DFT results

At the r2SCAN+rVV10 level, the etch step (*O)3SiF + HF(g) → (*O)2SiF2 + *OH (HF breaking the Si-O back bond) on α-cristobalite SiO<sub>2</sub>(101) with a surface F concentration of 4.9 × 10¹⁴ atoms/cm² (1.63 nm² cell) shows a highest occupied level of the slab (before the step, relative to vacuum) of -9.39 eV, a lowest unoccupied level of the slab (before the step, relative to vacuum) of -2.33 eV and a change in the cell's outward dipole (at the transition state, from the surface before the step) of -0.02 e Å.